Simulation summary

| formula | symmetry | case | theory | remark | result |
|---|---|---|---|---|---|
| Zr4RuRh3 | Amm2 | - | PET-OMAD-S (machine-learned potential) | - | volume 17.4 Å³ per atom |
| GeSc$_{2}$Se(10$\bar{1}$0) | R$\bar{3}$m | d$_{slab}$ = 6.6 Å | LDA | - | density of states within about 0.2 eV of the Fermi level 0.665 states/eV per atom |
| Hf3Pd2NiGaAl2 | Amm2 | (010) surface, 6.1 Å film | HSE06 | - | density of states within about 0.2 eV of the Fermi level 0.590 states/eV per atom |
| ZnAl2GeN4 | I-42m | B substituting for Ge, 1 in 5 | LDA | - | net spin moment of the cell 0.989 μB; largest spin moment on one atom 0.095 μB |
| BBa$_{2}$Ge$_{2}$Ir$_{2}$(010) | C2/m | d$_{slab}$ = 6.4 Å | r²SCAN | - | work function 3.06 eV |
| Cr$_{2}$CuPt$_{9}$ | P4/mmm | Cr-site Mo, on 1 of 8 sublattice sites | PBEsol | - | lattice constant a 3.862 Å; lattice constant c 11.55 Å; mean distance from the doped site to its 12 nearest neighbours 2.725 Å; change in volume per atom 0.478 % |
| As$_{2}$O$_{7}$Zn$_{2}$ | P$\bar{1}$ | - | MACE-MPA-0 (machine-learned potential) | - | formation energy -1.45 eV per atom |
| AgMnSe$_{2}$(10$\bar{1}$0) | P$\bar{3}$m1 | d$_{slab}$ = 13.0 Å | HSE06 | - | work function 5.69 eV |
| Bi$_{4}$SSe$_{4}$Te | Cm | - | r2SCAN+D3(BJ) | - | volume 29.6 Å³ per atom |
| Cu$_{2}$O$_{2}$S$_{2}$Sr$_{2}$Zn(100) | I4/mmm | d$_{slab}$ = 4.0 Å | r2SCAN+D3(BJ)-ATM | - | electron affinity 1.58 eV |
| AsGa$_{4}$NP$_{2}$(11$\bar{2}$0) | P3m1 | d$_{slab}$ = 7.4 Å | r²SCAN | - | ionization energy 5.44 eV |
| ZrTaW2C4 | P21/m | (010) surface, 6.2 Å film | r²SCAN | - | density of states within about 0.2 eV of the Fermi level 0.363 states/eV per atom |
| GaRu$_{2}$W(110) | P4/mmm | d$_{slab}$ = 4.2 Å | TM | - | work function 4.91 eV |
| Cu$_{2}$Se$_{4}$SiZn | Pmn2$_{1}$ | Cu-site In, on 1 of 8 sublattice sites | r²SCAN | - | lattice constant a 7.732 Å; lattice constant b 6.927 Å; lattice constant c 6.516 Å; change in volume per atom 3.197 % |
| Mg4Zr5 | I4/mmm | (100) surface, 14.1 Å film | vdW-DF3-opt1 | doubtful: it includes the strain energy of another functional's geometry | surface energy 1.62 J/m² |
| Zn3RuOs2F18 | P3 | - | SevenNet-0 (machine-learned potential) | - | shear modulus (Hill average) 13.37 GPa; Young's modulus (Hill average) 32.52 GPa; elastic constant C11 30.70 GPa; elastic constant C12 4.62 GPa; elastic constant C13 15.88 GPa; elastic constant C33 51.55 GPa |